formula & system & functional & remark & log10 of the rate coefficient for molecular desorption in s⁻¹ at 250 °C & log10 of the rate coefficient for molecular desorption in s⁻¹ at 400 °C & log10 of the rate coefficient for molecular desorption in s⁻¹ at 550 °C \\
\hline
amorphous SiO2 with 4.1 OH per nm² & WF6 adsorbed on a full inhibitor layer of bis(dimethylamino)dimethylsilane (bound by SiMe2(NMe2)2 + H* → SiC4H12N* + C2H7N; 2.1 per nm²), less one molecule per cell,, 1.45 nm² cell & transition-state theory on optB88-vdW//r2SCAN+rVV10 & not checked against measurements; one patch of a glass that a learned potential made; the reference layer relaxed to a lower form; the slab has a lower form; with estimated vibrations & 11.2 & 12.2 & 12.8 \\